At the HISS level, an As_2O≡Ga• centre near the interface of Al2O3 on Ga-terminated GaAs(001) (0.5 Å into the GaAs from interface 2, the lower cation-terminated (001) face of GaAs against Al2O3, total charge +1, reaction: Ga-H + H in a bond of the channel → bare Ga + H2) (remark: one path at one site in one model; the bonds that change differ from those named; the reactants have a lower arrangement; not checked against measurements) shows an energy of the initial configuration referenced to the lone neutral dangling bond, a free H2 molecule and a hole at the GaAs VBM of -0.56 eV.